According to DFT (r2SCAN), La2RhPt3Zn4 (space group P-4m2) has an electrons per atom (filled shells, La 5d) of 2.2, a band centre from the Fermi level (filled shells, La 5d) of -2.93 eV, an electrons per atom (filled shells, La 4f) of 0.2, a band centre from the Fermi level (filled shells, La 4f) of -2.17 eV, an electrons per atom (filled shells, Rh 4d) of 8.6 and a band centre from the Fermi level (filled shells, Rh 4d) of -2.12 eV.